First-principles data

Q: What does DFT (LDA) give for Sr2BiSbO6 (R-3) (remark: doubtful: it includes the strain energy of another functional's geometry)?
A: The mixing energy relative to SrBiO$_3$ and SrSbO$_3$ in the R$\bar{3}$ structure is -126.2 meV per atom.